First-principles data

r²SCAN predicts that a pair made of zirconium-site hafnium and zirconium-site silicon in baddeleyite (ZrO2) (charge -1, C1 symmetry, atom: the defect's Si, with 3 O as neighbours) has a largest eigenvalue of the on-site force-constant matrix (all other atoms held fixed) of 34.2 eV/Å², a self-force constant along the middle principal axis with the rest of the lattice frozen of 25.7 eV/Å² and an on-site force constant along the softest direction (all other atoms fixed) of 20.6 eV/Å².

PBEsol on r²SCAN geometries gives vacancy-assisted platinum migration in HfC (hafnium carbide) (Fm-3m, no. 225) (on Hf's site, paired with a vacancy of Hf) (remark: not checked against measurements) a solute–vacancy binding energy (positive = attractive) of 2.67 eV.

r²SCAN+rVV10 gives B2H6 on the bare (0001) facet of hexagonal La2O3 (coverage 0.83 per nm², intact) (remark: at best metastable, as a reacted form is lower in r2SCAN+rVV10) an adsorbate net charge from Bader analysis of -0.03 e and an adsorption-induced vacuum level shift of -0.06 eV.

HSE06 predicts that F_i in amorphous InGaZnO4 with a low mass density of 5.53 g/cm³ (remark: a learned potential made the glass; not checked against measurements; a lower hop is often missed; one hop doesn't show how mobile it is) has a σ(Em,min) over sites, F single hop, q = -1 of 0.46 eV.

LAK on r²SCAN geometries gives an O atom (bonded to 4 Zn; 2.79 Å from the defect) at an O vacancy holding one H (charge -1; as H on metal; the missing O was bonded to 4 Zn; nearest metals Zn at 1.9 Å, Zn at 1.9 Å, Zn at 2.0 Å, Zn at 2.5 Å and In at 3.0 Å) in amorphous oxide of In and Zn in the atomic ratio 1:5 (remark: such values missed their lab check; a learned potential made the glass; it may ionize in a larger cell; metals trap two of the electrons, and in HSE06 such forms are almost never as stable as charge +1) a ¹⁷O quadrupolar coupling constant C_Q of 3.54 MHz.

r²SCAN predicts that a pair made of silicon-site aluminum and carbon-site chlorine in 4H-SiC (4H polytype, charge -2, on the C site with 4 Si at 1.88 to 1.90 Å and the Si site with 4 C at 1.88 to 1.89 Å, atom: Al with 3 C at 1.92 to 1.93 Å and 1 Cl at 2.23 Å, part of the defect) has a ground-state partial charge on aluminum from Bader analysis of 2.29 e.

rev-vdW-DF2 on r²SCAN+rVV10 geometries gives one C atom on free-standing graphene with a single C vacancy (remark: barely checked against measurements) a change in adsorption energy from the pristine sheet to the deepest site, negative if more strongly bound of -14.14 eV.

harmonic transition-state theory on optB88-vdW//rev-vdW-DF2 predicts that the reaction Ir(CH2CHCH)* → Ir* + CH2CHCH* on Ir(100) (remark: the same calculation in rev-vdW-DF2 missed its lab check on barriers) has a log10(kf/s⁻¹) at 200 °C of 7.6, a log10(kf/s⁻¹) at 300 °C of 8.5, a log10(kf/s⁻¹) at 400 °C of 9.2 and a log10 kb (s⁻¹ per site, unit coverages) at 300 °C of 7.6.

r²SCAN on HSE06 geometries predicts that silicon-site mercury in α-quartz SiO2 (P3221, no. 154) (charge +1, spin 3/2, about C1 symmetry, nucleus: O with 1 Si at 1.69 Å and 1 Hg at 1.98 Å, 2.99 Å from the atom with the most spin) (remark: a lower, rearranged state exists; the ground state is unsure) has an e²qQ/h for ¹⁷O of -6.41 MHz and a spin density integrated over the atom's Voronoi cell of 0.560 electrons.

HSE06 on r²SCAN geometries predicts that an O atom (bonded to 4 Zn; 3.22 Å from the defect) at an O vacancy (charge +2; the missing O was bonded to 1 Ga and 2 Zn; nearest metals Zn at 2.3 Å, Zn at 2.4 Å, Zn at 2.9 Å, Ga at 3.0 Å and Ga at 3.1 Å) in amorphous InGaZnO_x (In/Ga/Zn molar ratio 1/3/6) (remark: such values missed their lab check; a learned potential made the glass; includes a lasting rearrangement of the glass) has a ¹⁷O quadrupolar coupling constant C_Q of 2.48 MHz.

RPBE predicts that BaSnO3 (barium tin oxide) (Pm-3m, no. 221) (cubic perovskite structure) has a lattice constant a of 4.216 Å. As measured, it has a = 4.116 Å (cubic).

r²SCAN predicts that an O atom (bonded to 3 In and 1 Zn; 3.56 Å from the defect) at interstitial H (charge -1; as a hydroxyl; nearest metals In at 2.5 Å, Zn at 2.6 Å, In at 2.7 Å, In at 2.7 Å and Zn at 2.8 Å) in amorphous In-Ga-Zn oxide (In:Ga:Zn = 1:2:1) (remark: such values missed their lab check; a learned potential made the glass; it may ionize in a larger cell; metals trap two of the electrons, and in HSE06 such forms are almost never as stable as charge +1; includes a lasting rearrangement of the glass) has a ¹⁷O quadrupolar coupling constant C_Q of 3.45 MHz and a quadrupolar asymmetry of 0.52.

r²SCAN+rVV10 predicts that the band of the symmetric N-H stretch of weakly hydrogen-bonded NH2 bonded to Si (2 modes per cell) at the reacting site after the step Ru(dmbd)(CO)3 → Ru(dmbd)(CO)2* + CO (dmbd = 2,3-dimethylbutadiene) on β-Si3N4(0001) (NH2: 6.0 nm⁻², NH: 6.0 nm⁻²) (1.5 nm² cell) (remark: the product may have lower forms) has a mean bond distance of the stretching bonds of 1.010 Å, a longitudinal interatomic force constant (Cartesian IFC) of the bond of 42.2 eV/Å² and a H···C/N hydrogen-bond distance of 2.36 Å.

HSE06 predicts that a pair made of gallium-site cadmium and the fluorine interstitial in GaN (gallium nitride) (in its lowest form at each charge) (remark: not checked against measurements) has a lowest eigenvalue of the elastic dipole tensor in charge state -1, with the Fermi level at the VBM (positive for lattice expansion) of 19.0 eV, an intermediate principal value of the elastic dipole tensor (positive = expansive) for charge state -1, Fermi level at the VBM of 19.5 eV and a P_max(q = -1, EF = E_VBM), largest eigenvalue of the elastic dipole tensor (positive = expansion) of 22.8 eV.

r²SCAN+rVV10 predicts that a 2-atom Nb cluster on monolayer 1T-HfS2 (lowest form found, unreacted with the surface) (remark: this method missed its lab check) has an energy per atom to break the cluster up completely into isolated adatoms on the surface of -0.01 eV, a detachment energy of one atom to an isolated adatom of -0.02 eV, an energy per metal atom referenced to the bulk phase of the metal of 2.31 eV and an average binding energy per atom of the supported cluster, free-atom reference (positive = bound) of 4.45 eV.

r²SCAN+rVV10 predicts that the etch step (*Si)(*SiH)2Si(OH) + H2O(g) + NH3(g) → (*SiH)2Si(OH)2 + *SiH + NH3(g) (H2O breaking the Si-Si back bond, with NH3 as the proton's relay) on Si(110), with one H on each top Si atom (1.25 nm² cell) (remark: the saddle covers only a later part of the step) has a ΔE_ZPE, adsorbed reactant to TS of -0.10 eV and a zero-point vibrational energy (ZPVE) contribution to the transition state energy relative to isolated reactants of 0.06 eV.

r²SCAN+rVV10 predicts that the reaction B-C + CH3OH → B-OCH3 + H-C of one molecule with one B-C bond in amorphous Si28B24N54C8H10 cell representing SiBCN with 8 at.% H (at one 1.53 Å bond picked for a low transition state, with the attacked B bonded to 2 N and 1 C, and the leaving C to 2 B and 2 Si at angles of 86°, 113° and 129° to the bond, at the transition state) (remark: the glass is a bond-switching model) has an imaginary normal-mode frequency with the remainder of the glass matrix immobilized of 1303 cm-1, a B···C separation of the attacked centre and the leaving atom of 1.65 Å, a B–O_mol distance at the attacked B of 1.62 Å, a distance between the O of the molecule and the transferred H of 1.23 Å and a distance d(C–H) between the leaving and transferred atoms of 1.44 Å.

PBEsol on HSE06 geometries gives the silver interstitial in monoclinic HfO2 (charge 0, spin 1/2, about C1 symmetry, nucleus: Ag with 3 O at 2.13 to 2.32 Å and 4 Hf at 2.57 to 2.83 Å, part of the defect and with the most spin) (remark: this charge is never the stable one) a spin density integrated over the atom's Voronoi cell of 0.207 electrons.

r²SCAN ΔSCF predicts that an O atom (neighbours Ga at 1.90 Å (which has 3 O), In at 2.19 Å (6 O), In at 2.30 Å (6 O), In at 2.34 Å (5 O); 2.59 Å from the defect) at an O vacancy holding one H (charge +1; as H on metal; the missing O was bonded to 2 In and 1 Ga; nearest metals Ga at 1.9 Å, In at 2.1 Å, In at 2.2 Å, In at 3.4 Å and In at 3.6 Å) in amorphous oxide of In and Ga in the atomic ratio 2:1 (remark: not checked against measurements; a learned potential made the glass; without the cell's charged background, about 0.2 eV higher per unit of positive charge) has a ΔEB(O 1s) with respect to the pristine-film O average of 0.59 eV.

optB88-vdW//rev-vdW-DF2 gives the fragmentation of surface-bound Rh(CH2CHCH2)3 into surface-bound Rh(CH2CHCH2)2 and CH2CHCH2 on the (111) face of rhodium initially covered by 3.2 CH2CHCH2/nm² (1.57 nm² cell) (remark: the same calculation in rev-vdW-DF2 missed its lab check on clean surfaces' barriers; only an estimate, as no saddle converged) a transition-state energy relative to the adsorbed reactant of 1.15 eV and a transition-state energy relative to the gas-phase reactant of 0.54 eV.

LAK on r²SCAN geometries predicts that an In atom (neighbours O at 2.11, 2.13, 2.14 and 2.22 Å; nearest metal Ga at 3.14 Å; 1.69 Å from the defect) with the most spin in its sphere at an O vacancy with one H 3.5 Å away (charge 0; as H on metal; the missing O was bonded to 1 In, 1 Ga and 2 Zn; the metals nearest to the vacant site are In at 1.7 Å, In at 2.2 Å, In at 2.3 Å, Zn at 2.9 Å and Ga at 3.4 Å) in amorphous In-Ga-Zn oxide (In:Ga:Zn = 4:2:3) (remark: a learned potential made the glass; this form is never the stable one in HSE06) has a s-projected atomic spin population (PAW sphere) of 0.078 electrons, a p-projected spin density integrated over the atomic PAW sphere of 0.084 electrons and a d spin density integrated over the atom's PAW sphere of 0.007 electrons.

HSE06 on r²SCAN geometries predicts that a Ga atom (bonded to 4 O; 2.45 Å from the defect) at interstitial H (charge -1; as a hydroxyl; nearest metals Ga at 2.3 Å, Ga at 2.5 Å, Ga at 2.5 Å, Ga at 2.6 Å and In at 3.0 Å) in amorphous oxide of In and Ga in the atomic ratio 1:2 (remark: such values missed their lab check; a learned potential made the glass; metals trap two of the electrons, and in HSE06 such forms are almost never as stable as charge +1; includes a lasting rearrangement of the glass; the sign means little, as η is near 1) has a nuclear quadrupole coupling constant C_Q of ⁷¹Ga of 25.6 MHz.

r²SCAN+rVV10 predicts that the reaction Mn(HCOO)* + Cl* → Mn vacancy + MnCl(HCOO)(g) at a top Mn atom (originally bonded to 5 Cl) on (10-14) surface of MnCl2 (1.58 nm² cell) (remark: not checked against measurements) has an E_des(etch product) of 2.90 eV.

LAK on r²SCAN geometries gives As-doped InGaZnO4 (R3m, 11.1% of Zn sites substituted, 1.4×10²¹ cm⁻³) (crystal with Ga and Zn in separate layers, periodic array of neutral dopants, at the undoped r2SCAN lattice, site symmetry 1, no spin-orbit coupling) (remark: not checked against measurements; another form is close in energy, and other methods may prefer it) a Fermi level position above the CBM (pristine host, same electron density, compensating jellium) of 1.312 eV.

r²SCAN gives an O atom (bonded to 3 Ga; 2.66 Å from the defect) at an O vacancy with one H 2.4 Å away (charge -1; as H on metal; the missing O was bonded to 3 Ga; the metals nearest to the vacant site are Ga at 1.5 Å, Ga at 1.7 Å, Ga at 2.1 Å, Ga at 3.1 Å and Zn at 3.4 Å) in amorphous oxide of Ga and Zn in the atomic ratio 5:1 (remark: not checked against measurements; a learned potential made the glass; metals trap two of the electrons; without the cell's charged background, about 0.2 eV higher per unit of positive charge; with the core hole its sign may differ) an O 1s binding energy shift in the initial-state approximation, relative to the O mean in the pristine film of 0.39 eV and an initial-state ΔBE(O 1s) vs. the same atom without the defect of 0.17 eV.

HSE06 on r²SCAN geometries gives atomic Ni incorporated interstitially in silicon-rich a-SiN:H ([H] = 13 at.%) (Fermi level at mid-gap) (remark: not checked against measurements; the glass is a bond-switching model) a stable charge state q of 0.00 e.

r²SCAN+rVV10 gives polar orthorhombic (Pca21) ZrO2 with Al on 6.25% of the cation sites and H on 3.12% of the anion sites (stress-free, one quasi-random Zr30Al2O62H2 cell, uniform polarization reversal with the polar and spacer layers swapping roles) (remark: not checked against measurements) a switching barrier Eb of 40.3 meV per formula unit, an energy difference between the reversed and initial states at fixed dopant positions of 32.6 meV per formula unit and a Ps along c (ΔP/2) of 45.8 μC/cm².

r²SCAN predicts that one Ar atom captured by the Al monovacancy in Ni-Al compound Ni2Al3 (P-3m1, no. 164) (the lowest of the inequivalent Al sites, Ar next to 5 Al and 2 Ni, host Ni displaced off the lattice sites) has a net Bader charge of argon of -0.21 e and a V_Bader(Ar) of 19.1 Å³.

RPBE gives Mg impurity at the coincidence-matched Ru(0001)/Ta(110) (bcc) heterointerface (one solute atom per 0.76 nm², matched at 6:5 surface cells, rotated by 19.5°, Ta strained by 0.2% and -1.8%) (remark: the same calculation in r2SCAN missed its lab check; an idealized interface, with no sites tried inside the Ta; the conductor would break within itself first) a Rice-Wang ΔW_sep per solute, solute retained on the cleaved Ta surface (< 0 embrittling) of -0.75 eV.

RPBE on rescaled r²SCAN geometries predicts that one Cl atom captured by the Si monovacancy in RhSi (rhodium silicide) (Pnma, no. 62) (Cl next to 6 Rh and 2 Si) (remark: not checked against measurements) has a binding energy of interstitial chlorine to the vacancy excluding ZPE (positive for attraction) of 4.59 eV and an Eb(Cl–vacancy) for interstitial Cl (positive = bound, incl. r²SCAN ZPE) of 4.60 eV.

ωB97X-D3(BJ) predicts that the gas-phase oxidative addition Ir(EtCp) + CH3CH2I → Ir(C2H5)(EtCp)I has a MBO(C···I) for the cleaved bond in the product of 0.00 and a Mayer bond order (MBO) of the newly formed Ir–I bond in the product of 0.81.

LAK ΔSCF on r²SCAN geometries predicts that a Zn atom (neighbours O at 1.81, 1.84 and 2.04 Å; nearest metal Zn at 2.79 Å; 2.12 Å from the defect) at an O vacancy (charge +2; the missing O was bonded to 1 Ga and 3 Zn; nearest metals Zn at 2.1 Å, Zn at 2.3 Å, Zn at 2.5 Å, Ga at 3.1 Å and Zn at 3.3 Å) in amorphous oxide of Ga and Zn in the atomic ratio 1:2 (remark: not checked against measurements; a learned potential made the glass; includes a lasting rearrangement of the glass; without the cell's charged background, about 0.2 eV higher per unit of positive charge) has a ΔEB(Zn 2p) with respect to the pristine-film Zn average of 0.74 eV.